Calculated properties

With DFT-r2SCAN, we obtain for tetragonal GdFeSi (P4/nmm) a shortest Fe–Si distance of 2.43 Å and a shortest Gd–Si distance of 2.94 Å.

Calculations on tetragonal Ta5AlGe2 (I4/mcm) with DFT-r2SCAN yield a Ta 5d PDOS per atom integrated over occupied states of 4.1, a barycentre of the filled part of the Ta 5d band referenced to the Fermi energy of -2.47 eV, an Al 3p PDOS per atom integrated over occupied states of 2.4, a barycentre of the filled part of the Al 3p band referenced to the Fermi energy of -2.98 eV, a Ge 4s PDOS per atom integrated over occupied states of 1.2 and a barycentre of the filled part of the Ge 4s band referenced to the Fermi energy of -10.14 eV.

With DFT-r2SCAN, we obtain for rhombohedral Eu6UO12 (R-3) an on-site magnetic moment m_Eu of 5.96 μB.

With DFT-HSE06, we obtain for monoclinic Na2PaUS6 (P2_1/c) a computed minimum direct band gap of 2.23 eV.

With r2SCAN+U+rVV10, we obtain for trigonal TaVI6 (P-31m) an electron DOS mass m_de of 5.5 mₑ, an effective conduction band density of states (300 K) of 3.3e+20 cm⁻³, an energy of the next same-spin conduction band above the lowest conduction band of 0.00 eV, an E_CBM(opposite spin) − E_CBM of 0.27 eV, a hole effective mass m_h* of 1.1 mₑ and a density-of-states mass m_d* for holes of 1.3 mₑ.

With r2SCAN+rVV10, we obtain for PdThTe2 (P3m1) a thorium electric field gradient (V_zz) of 14.9 ×10²¹ V/m², an asymmetry parameter of the electric field gradient at Th of 0.00, a magnitude of e²qQ/h at the Th site of 1119 MHz and a highest Th NQR frequency of 336 MHz.

With DFT-r2SCAN, we obtain for Ti2CoIn (C2/m) a shortest Ti–Co distance of 2.39 Å and a shortest Co–In distance of 2.67 Å.

Calculations on rock-salt SnTe (Fm-3m) with r2SCAN+rVV10 yield a dip position in the reflection spectrum of 520 nm and a R_min at the reflectivity dip of 66 %.

With DFT-r2SCAN, we obtain for NbGaAl (Cmcm) a mean imaginary dielectric constant ε₂ due to interband transitions at wavelengths of 800 to 2500 nm of 22.

With DFT-r2SCAN, we obtain for monoclinic BaSr2IrO6 (P2_1/c) a m_e* of 5.30 mₑ.

Calculations on tetragonal TbNi2Ge2 (I4/mmm) with DFT-r2SCAN yield a shear modulus μ of 55.3 GPa, a Young's modulus E of 145 GPa, a Poisson ratio of 0.31, a ρ of 8.80 g/cc, a K of 131 GPa and a universal anisotropy index A^U of 0.21.

With DFT-r2SCAN, we obtain for trigonal Sc2MgHf2 (P-3m1) a number of interstitial electrons per formula unit of 0.11.

With r2SCAN + spin-orbit coupling, we obtain for LiTi(CO3)(PO4) (P21) a valence-band spin-splitting energy of 1 meV and a SOC-induced conduction-band spin splitting of 1 meV.

With r2SCAN+U, we obtain for CuMgRhO4 (Imma) an ω_p of 1.41 eV, an rms band velocity at the Fermi level of 1.80 ×10⁵ m/s, a figure of merit ρ_0λ of 46.2 ×10⁻¹⁶ Ω m², a lowest Drude plasma frequency of 1.04 eV, a largest intraband plasma frequency of 1.93 eV and a ρλ product along the best axis of 25.2 ×10⁻¹⁶ Ω m².

With DFT-r2SCAN, we obtain for triclinic Na5H7Se4O18 (P-1) a shear modulus μ of 17.6 GPa, a Young's modulus E of 45.2 GPa, a Poisson ratio of 0.28, a ρ of 3.02 g/cc, a K of 34.5 GPa and a universal anisotropy index A^U of 0.39.

With DFT-HSE06, we obtain for RbPbCl3 (R-3) a computed minimum direct band gap of 4.73 eV, a computed E_g^SOC of 4.06 eV and a computed lowest direct bandgap including spin-orbit interaction of 4.19 eV.

With DFT-r2SCAN, we obtain for monoclinic Sr3Be2O5 (P2_1/c) an energy offset between the first and second valence bands of 0.02 eV.

Calculations on V5Mn3 (P4/mmm) with DFT-r2SCAN yield a shortest V–Mn distance of 2.52 Å.

Calculations on orthorhombic NaCuHfSeS2 (Cmcm) with DFT-r2SCAN yield an electron DOS mass m_de of 1.4 mₑ, an effective conduction band density of states (300 K) of 3.9e+19 cm⁻³, an energy separation to the next conduction band of 0.00 eV, a hole effective mass m_h* of 0.55 mₑ, a density-of-states mass m_d* for holes of 1.7 mₑ and a 300 K effective density of valence-band states N_V of 5.4e+19 cm⁻³.

With DFT-r2SCAN, we obtain for La2CuScSe5 (Cmc21) a cell volume per atom of 24 Å^3/atom.

Calculations on rhombohedral Ra3Y4O9 (R32) with DFT-r2SCAN yield an energy offset between the first and second valence bands of 0.03 eV.

With DFT-r2SCAN, we obtain for tetragonal La2Ni4GaP3 (P-4m2) (remark: metallic, and in good metals electrons carry most of the heat) a K/G of 1.90, a longitudinal sound velocity v_L of 5.67 km/s, a shear-wave speed c_s of 3.16 km/s, an average speed of sound of 3.52 km/s, a T_Debye of 418 K and a minimal lattice thermal conductivity (k_min) of 1.1 W m-1 K-1.

Calculations on rhombohedral La8Ir3PTe4 (R-3m) with r2SCAN+rVV10 yield an average QTAIM charge of La of 1.55 e, an average QTAIM charge of Ir of -1.88 e, an average QTAIM charge of P of -1.75 e and an average QTAIM charge of Te of -1.26 e.

With r2SCAN+U, we obtain for huntite-type LaFe3(BO3)4 a mean La Bader volume of 17.9 Å³, a mean Fe Bader volume of 7.6 Å³, a mean B Bader volume of 1.5 Å³ and a mean O Bader volume of 13.3 Å³.

Calculations on orthorhombic Ba2CdTe3 (Pnma) with r2SCAN+rVV10 yield an E_f of -1.6 eV per atom.

With DFT-r2SCAN, we obtain for orthorhombic CeRh (Cmcm) a (ρλ)_max (worst transport axis) of 14.5 ×10⁻¹⁶ Ω m² and a charge-current spin polarization P_j of -15 %.

With DFT-r2SCAN, we obtain for tetragonal YCu2Au4 (I4/mmm) a N_4d(E_F) of Y in states/(eV·Y atom) of 1.05, a N_3d(E_F) of Cu in states/(eV·Cu atom) of 0.17 and a N_5d(E_F) of Au in states/(eV·Au atom) of 0.070.

With r2SCAN+U, we obtain for CaCoF5 (C2/m) a mean Ca Bader volume of 12.4 Å³, a mean Co Bader volume of 7.1 Å³ and a mean F Bader volume of 16.2 Å³.

With DFT-r2SCAN, we obtain for trigonal Ag3Mg2SbO6 (P3_112) an average QTAIM charge of Ag of 0.52 e, an average QTAIM charge of Mg of 1.76 e, an average QTAIM charge of Sb of 3.02 e and an average QTAIM charge of O of -1.35 e.

Calculations on NaYMnWO6 (P21) with r2SCAN+U yield a critical temperature for antiferromagnetic order of 5.8 K, a molecular-field ordering temperature of 9.6 K, a Curie-Weiss temperature θ_CW of -22 K, a spin-wave bandwidth of 1.6 meV, a spin-wave velocity along the fastest direction of 1.0 km/s and a minimum spin-wave velocity of 0.42 km/s.

With DFT-r2SCAN, we obtain for monoclinic Sr4AgIn (P2_1/m) an Ag 4d PDOS per atom integrated over occupied states of 9.9, a barycentre of the filled part of the Ag 4d band referenced to the Fermi energy of -4.97 eV, an In 5s PDOS per atom integrated over occupied states of 1.7, a barycentre of the filled part of the In 5s band referenced to the Fermi energy of -4.96 eV, an In 5p PDOS per atom integrated over occupied states of 3.6 and a barycentre of the filled part of the In 5p band referenced to the Fermi energy of -0.85 eV.

Calculations on tetragonal ordered Ba0.5Sr0.5Te (P4/mmm) with r2SCAN+rVV10 yield a shortest Ba–Te distance of 3.43 Å and a shortest Sr–Te distance of 3.43 Å.